Simulation summary

At the r²SCAN+rVV10//rev-vdW-DF2 level, the step from cyclo[CCH(O)CH2CH2CCHCH2CH2]* and O* (initial state) to cyclo[CCH(O)CH2CH2CCHCH2CH]* and OH* (final state) on the Ir(111) facet (remark: the same calculation in rev-vdW-DF2 missed its lab check) shows an activation energy E_a (reference: reactants adsorbed separately) of 1.04 eV.

According to r²SCAN+rVV10//rev-vdW-DF2, the reaction MoO2(acac)2* + H* → MoO2(acac)* + Hacac* on Mo(110) precovered with 9.1 H per nm² (1.75 nm² cell, Hacac: acetylacetone (enol), acac: acetylacetonate) (remark: the same calculation in rev-vdW-DF2 missed its lab check on clean surfaces' barriers; the barrier may be too high, as the path starts above the reactants' lowest state; the barrier may be too low, as DFT didn't follow the whole path; a lower path may have been missed; DFT didn't follow the whole path) has an activation energy E_a (reference: reactants adsorbed separately) of 2.30 eV.

According to rev-vdW-DF2, SiCH3(ads) + H(ads) → CH4(ads) + Si(ads) on Si-terminated tetragonal WSi2(112) (remark: this method missed its lab check) has an activation energy E_a (reference: reactants adsorbed separately) of 2.25 eV.

According to r²SCAN+rVV10//rev-vdW-DF2, the reaction PtF6* + H* → PtF5* + HF* on Si-terminated PtSi(011) (axes b < a < c) (remark: the same calculation in rev-vdW-DF2 missed its lab check; the path may rise further; only an estimate, as no saddle converged; further bonds break past the saddle) has an activation energy E_a (reference: reactants adsorbed separately) of 1.26 eV.

At the r²SCAN+rVV10//rev-vdW-DF2 level, the reaction CH2CH(CH2)O* + O* → CH2CH(CH)O* + OH* on Rh(211) (remark: the same calculation in rev-vdW-DF2 missed its lab check; the slab's lower magnetic state isn't used) shows an activation energy E_a (reference: reactants adsorbed separately) of 1.27 eV.

At the RPBE//rev-vdW-DF2 level, the step Si3H8* + F* → SiH3SiH2SiH2* + HF* on the Ru/Si-terminated (110) facet of RuSi in the CsCl structure (remark: an adsorbate has partly split; a lower minimum lies just before the saddle) shows an activation energy E_a (reference: reactants adsorbed separately) of 1.39 eV.

At the rev-vdW-DF2 level, the reaction Ru(CH2CHCHCH2)(PhEt)* + O* → Ru(PhEt)* + CH2CHCHCH2O* on Ru(10-15) (PhEt: ethylbenzene) (remark: this method missed its lab check; only an estimate, as no saddle converged) shows an activation energy E_a (reference: reactants adsorbed separately) of 0.99 eV.

At the rev-vdW-DF2 level, Al(CH3)* + H* -> Al* + CH4* on IrAl(110) (Al/Ir termination) (remark: this method missed its lab check) shows an activation energy E_a (reference: reactants adsorbed separately) of 1.97 eV.

According to RPBE//rev-vdW-DF2, the reaction Mo(N(CH3)2)N* + H* → MoN* + HN(CH3)2* on Mo/N-terminated β-Mo2N(001) (remark: the saddle is only one stage's, and another may be higher; DFT didn't follow the whole path) has an activation energy E_a (reference: reactants adsorbed separately) of 1.71 eV.

At the rev-vdW-DF2 level, TiF2* + H* → TiF* + HF* over the Al-terminated γ-TiAl (110) surface (remark: this method missed its lab check; the saddle is only one stage's, and another may be higher; DFT didn't follow the whole path) shows an activation energy E_a (reference: reactants adsorbed separately) of 2.76 eV.

At the rev-vdW-DF2 level, the surface reaction NH_ads + O_ads → OH_ads + N_ads on Cu(111) (remark: this method missed its lab check) shows an activation energy E_a (reference: reactants adsorbed separately) of 1.52 eV.

At the optB88-vdW//rev-vdW-DF2 level, Al(N(CH3)2)3* + RhCl(PF3)2* → Al(N(CH3)2)3Cl* + Rh(PF3)2* on the Al/Rh-terminated RhAl(110) surface (remark: the same calculation in rev-vdW-DF2 missed its lab check; the saddle is only one stage's, and another may be higher; a much lower path may exist; DFT didn't follow the whole path) shows an activation energy E_a (reference: reactants adsorbed separately) of 2.27 eV.

At the rev-vdW-DF2 level, the reaction RuF5* + AlCl3* → AlCl3F* + RuF4* on the Al-terminated RuAl(100) surface (remark: this method missed its lab check) shows an activation energy E_a (reference: reactants adsorbed separately) of 0.63 eV.

According to r²SCAN+rVV10//rev-vdW-DF2, the elementary step NH3* + Cl* → NH2* + HCl* on TiSi(210) with Si termination (b < c < a setting) (remark: the same calculation in rev-vdW-DF2 missed its lab check; a lower minimum lies just before the saddle) has an activation energy E_a (reference: reactants adsorbed separately) of 1.85 eV.

According to r²SCAN+rVV10//rev-vdW-DF2, the reaction CoCp(CO)2* + O* → Co(cyclo[CCHCHCHCH])(CO)2* + OH* on Co(0001) (remark: the same calculation in rev-vdW-DF2 missed its lab check; its magnetic state may differ from rev-vdW-DF2's) has an activation energy E_a (reference: reactants adsorbed separately) of 1.07 eV.

At the r²SCAN+rVV10//rev-vdW-DF2 level, the reaction between RhCl(CO)2 and SiH3 adsorbates giving surface-bound Rh(CO)2 and SiH3Cl on the Si-terminated (011) face of MnP-structured RhSi (axes chosen so that b < a < c) (remark: the same calculation in rev-vdW-DF2 missed its lab check; further bonds break past the saddle) shows an activation energy E_a (reference: reactants adsorbed separately) of 0.96 eV.